Computed values

According to rev-vdW-DF2//r²SCAN+rVV10, the reaction SiH2Cl* → SiH* + HCl(g) (elimination from an adsorbed fragment; the group's Cl leaves with one of its own H atoms) at two bonded surface atoms (Si-SiH2Cl and Si-H) on otherwise H-passivated Si(110) surface (A = 1.25 nm² per surface cell) (remark: not checked against measurements) has an energy change of reaction, final state = separated products of 2.73 eV, a reaction energy to the adsorbed products, before desorption of 2.46 eV and an energy required to desorb the gaseous product of 0.27 eV.

According to HISS, near-interface V_O, amorphous Al2O3 on 1L MoS2 (1.5 Å into the amorphous Al2O3 from interface 1, total charge 0, reaction: the O vacancy + H2 → 2 H on its cations) (remark: one path at one site in one model; an end point may not be fully relaxed; may include a change elsewhere in the stack; not checked against measurements) has an E_FS − E(site⁰) − E(H2, gas) of -0.76 eV.

According to a mean-field microkinetic model on r²SCAN+rVV10//rev-vdW-DF2 (worse than guessing on published processes), thermal ALD of Ru on Ru(0001) from Ru(EtCp)2, then N2O (doses: 10 Pa for 2 s then 100 Pa for 10 s, with 5 s purges) (remark: this model missed its lab check; the model has no sink for the precursor's carbon, so any that stays limits growth; self-limited growth) has a net GPC (Ru, 400 °C) of 1.4 atoms/nm².

At the r2SCAN level, an O vacancy in a stack of amorphous HfO2 and amorphous SiO2 between TiN(001) electrodes with 1.7 more O per nm² (9.0 Å from the electrode's outer plane at interface 2 (with the amorphous SiO2) and 1.8 Å from the boundary between the oxides, in the amorphous SiO2, at a site bonded to 2 Si, 8.6×10¹³ per cm²) (remark: one site in one model; only metastable here; not checked against measurements) shows a ΔE_f at the gate-electrode Fermi level, O2 molecules as reference of 5.81 eV, an energy change on transferring O from this site to an interstitial site within the gate metal (negative if favorable) of 7.34 eV, an E_scav(O), this site → pre-existing V_N in the electrode (negative = exothermic) of 1.23 eV and a ΔE_seg of O from this site to the nearer interface (negative = favourable) of 3.26 eV.

According to scalar-relativistic r²SCAN, an isolated B⁰–Ar⁰ atom pair (lowest state found, E_int/V_nn, with V_nn the nuclear repulsion energy) (remark: not checked against measurements) has a screening function Φ(R = 1.3 Å) of 0.00777, a screening function Φ(R = 1.4 Å) of 0.00567, a screening function Φ(R = 1.5 Å) of 0.00424, a screening function Φ(R = 1.6 Å) of 0.00325, a screening function Φ(R = 1.8 Å) of 0.00198 and a screening function Φ(R = 2 Å) of 0.00121.

At the HSE06 on r²SCAN+rVV10 geometries level, a 5-layer stack of WS2 in AbA BcB AbA BcB CbC stacking (stacking written from the bottom layer up, anion sites capitalized) (remark: not checked against measurements) shows a vacuum-aligned CBM at K (top-side vacuum reference) of -3.853 eV, a fraction of the CBM probability density in layer 1 from the bottom of 0.00 %, a fraction of the CBM probability density in layer 2 from the bottom of 0.00 %, a fraction of the CBM probability density in layer 3 from the bottom of 100 %, a fraction of the CBM probability density in layer 4 from the bottom of 0.00 % and a fraction of the CBM probability density in layer 5 from the bottom of 0.00 %.

At the HSE06-D3(BJ)//r²SCAN+rVV10 level, the reaction Ru(C6H6)(chd·H)* + H2 → RuH(C6H6)(chd·H)* + H* (with that H on an atom that held the fragment) on amorphous Si3N4 with 4.3 NH2 and 4.3 NH per nm², carrying the product of N-H* + Ru(C6H6)(chd) → N-Ru(C6H6)(chd·H)* (A = 1.16 nm² per cell) (remark: not checked against measurements; a lower path may exist; its edge-sharing tetrahedra may be unusually reactive; one patch of a glass that a learned potential made; the precursor's own reaction is doubtful; the slab has a lower form) shows an energy barrier with respect to the adsorbed state of 0.51 eV, a transition-state energy relative to the separated reactants of 0.35 eV and a largest barrier from a minimum on the path itself of 0.84 eV.

At the ωB97M-V//ωB97X-D3(BJ) level, dissociative ionization of gaseous ZnCl(O2CH) into Zn(O2CH) + Cl⁺ + 2 e⁻ by electron impact (remark: not checked against measurements) shows a thermochemical threshold at 0 K of 17.40 eV.

At the rev-vdW-DF2//r²SCAN+rVV10 level, the etch step *AgCl + *Cl → AgCl2(g) (the Ag is an adatom, and takes Cl from the terrace) on Ag(111) with 3.5 Cl per nm² on its terrace (1.15 nm² cell) (remark: not checked against measurements) shows a reaction energy to the most stable adsorbed product state found of -0.33 eV.

At the HSE06 level, Fe adatom on a freestanding 2H-MoS2 monolayer (remark: the carrier is lower when delocalised; such values missed their lab check) shows an E(0/1-) - E_VBM of 2.69 eV, an E_CBM - E(0/1-) of -0.47 eV and a CTL (0/-1) w.r.t. vacuum of -3.69 eV.

At the r²SCAN + a Boltzmann size-effect model level, titanium tin carbide MAX phase (P6_3/mmc) (J ∥ [1-100] on (11-20), single crystal, Fuchs-Sondheimer-type diffuse surfaces with p = 0) (remark: not checked against measurements; its bulk resistivity comes from a calculation that missed its lab check) shows a 295 K resistivity of a 5 nm-thick film of 21.6 μΩ cm, a 295 K resistivity of a 10 nm-thick film of 16.6 μΩ cm and a 295 K resistivity of a 20 nm-thick film of 13.7 μΩ cm.

At the binary-encounter-Bethe (BEB) theory on Hartree-Fock orbitals with an ωB97M-V threshold level, gaseous OsF5 (name: osmium pentafluoride) (remark: not checked against measurements; Hartree-Fock's electronic state may differ from DFT's) shows a σ_max (total electron-impact ionization) of 8.18 Å² and a position of the maximum in the electron ionisation cross-section of 126 eV.

At the PBEsol level, random substitution of zirconium by aluminum in Al1 Zr1 (Cmcm) (Zr-site fraction 12%, overall site fraction 6.2/100) shows an RMS atomic displacement from lattice sites of 0.16 Å and a largest principal strain against the perfect crystal at equal volume (in any cell, uncertain by up to 2 points) of 2.3 %.

According to HSE06 ΔSCF on r²SCAN+rVV10 geometries, a C atom (bonded to H and 2 C) of intact adsorbed hexafluoroacetylacetone (enol) on clean p(2×2)-reconstructed Si0.5Ge0.5(100) surface with asymmetric dimers (θ = 0.82 nm⁻²) (remark: not checked against measurements; one random arrangement of the alloy; less sure, as electrons probably drifted into a level that the hole pulls down) has a C 1s core-electron binding energy shift (ΔCEBE) relative to C bonded to H and 2 C in the free Hhfac molecule of -2.22 eV.

According to r²SCAN+rVV10, Ag_6 cluster on the clean m-HfO2(-111) surface (lowest in energy among the heaped or upright isomers) has a smallest Ag-Ag separation within the cluster of 2.62 Å, a shortest interatomic distance to O in the surface of 2.24 Å, a cluster charge by Bader (QTAIM) partitioning of 0.11 e, a total Hirshfeld spin moment of the cluster of 0.0 μB and an adhesion energy of the cluster to the support, without cluster relaxation energy (positive = attractive) of 3.37 eV.

At the r²SCAN-D4//ωB97X-D3(BJ) level, the gas-phase dissociation GeCl3(NEtMe) → GeCl2(NEtMe) + Cl (remark: not checked against measurements) shows a bond dissociation energy (BDE) at 0 K of 3.62 eV.

At the ωB97M-V//ωB97X-D3(BJ) level, the gas-phase dissociative electron attachment e⁻ + CrOBr3 → CrBr3 + O⁻ (remark: not checked against measurements; unsure, as CCSD(T) disagrees) shows a thermochemical threshold at 0 K of 2.14 eV.

According to PBEsol ΔSCF on r²SCAN+rVV10 geometries, an O atom (in C10H25HfN2O; bonded to C and Hf; accepting an H bond from O) of the adsorbed product of the step O-Hf(NEtMe)3* + tBuOH → O-Hf(NEtMe)2(OtBu)* + HNEtMe (earlier: Hf(NEtMe)4 binds at O-H and loses NEtMe as HNEtMe) on α-cristobalite SiO2(101) with 4.9 Q³ silanols/nm² (θ = 0.61 nm⁻²) (remark: not checked against measurements; the product may have lower forms) has a core-level O 1s binding-energy shift (relative to O bonded to H and C in gaseous tBuOH) of -1.92 eV.

According to r²SCAN-D4//ωB97X-D3(BJ), O atom elimination from MoO2F upon gas-phase electron capture to leave the MoOF⁻ anion (remark: not checked against measurements) has a thermochemical threshold at 0 K of 5.40 eV.

At the r2SCAN level, an In atom (bonded to 5 O; 3.83 Å from the defect) at an O vacancy (charge 0; the missing O was bonded to 3 In and 1 Zn; nearest metals Zn at 1.6 Å, In at 2.0 Å, In at 2.2 Å, In at 2.4 Å and In at 3.6 Å) in amorphous In-Ga-Zn-O (In:Ga:Zn = 5:1:3) (remark: not checked against measurements; a learned potential made the glass; it may ionize in a larger cell; with the core hole its sign may differ) shows an In 1s XPS binding energy shift (initial-state approximation) referenced to the mean of all In sites in the defect-free film of 0.01 eV and an initial-state In 1s core-level binding energy shift relative to the same atom in the defect-free structure of -0.05 eV.

According to r2SCAN, Pd_Zn in zinc oxide (ZnO) (spin state with total moment 2 μB for defect charge 0 and 1 μB for defect charge -1) (remark: one charge would lose its carrier to a band; from an extrapolated curve; such values missed their lab check) has a lattice relaxation energy in charge state -1, starting from the relaxed structure of charge state 0 of 0.81 eV and a S_HR in charge state -1, from the geometry of charge state 0 of 40.

At the HSE06 on r²SCAN geometries level, an O atom (neighbours Ga at 1.81 Å (which has 3 O), Zn at 1.94 Å (4 O), In at 2.13 Å (5 O); 3.21 Å from the defect) at an O vacancy holding two H (charge +1; as H2; the missing O was bonded to 2 In, 1 Ga and 1 Zn; nearest metals Zn at 2.2 Å, Ga at 2.3 Å, In at 2.6 Å, In at 2.6 Å and Ga at 3.2 Å) in low-density a-InGaZnO4 model with ρ = 4.75 g·cm⁻³ (remark: a learned potential made the glass; this form is never the stable one in HSE06) shows a spin-up minus spin-down s-electron count in the atomic PAW sphere of 0.003 electrons and a l = 1 projected spin population in the atom's PAW augmentation sphere of 0.039 electrons.

According to TASK, a near-interface N vacancy in SiO2/Si3N4 (z = 0.7 Å into a-Si3N4 (z = 0 at interface 1), bonding neighbors: 3 Si) (remark: one site in one model; the defect moves or rebonds away from this site; the same calculation in HSE06 missed its lab check) has a trap energy E_T − E_V for the +1/-1 transition, with respect to the a-Si3N4 valence band of 2.58 eV.

According to HSE06 on r²SCAN geometries, SiGe (F-43m) at a substitutional P doping level of 8.7×10²⁰ cm⁻³ (Ge-site dopant fraction x = 3.7%) (ordered alloy phase, periodic dopants in the neutral charge state, undoped r2SCAN lattice vectors, spin-orbit effects omitted) (remark: not checked against measurements) has a no. of mobile electrons per dopant atom of 1 and a computed undoped host band gap of 1.100 eV.